* anti-post-perovskite V$_{3}$PN, (101) single crystal, transport along [10$\bar{1}$], fully diffuse surface scattering (p = 0): r2SCAN + a Boltzmann size-effect model (remark: not checked against measurements; its bulk resistivity comes from a calculation that missed its lab check; the mean free path is too short for Boltzmann transport to be reliable) film resistivity ρ at t = 5 nm, T = 295 K 62.2 μΩ·cm, film resistivity ρ at t = 10 nm, T = 295 K 57.1 μΩ·cm, film resistivity ρ at t = 20 nm, T = 295 K 54.7 μΩ·cm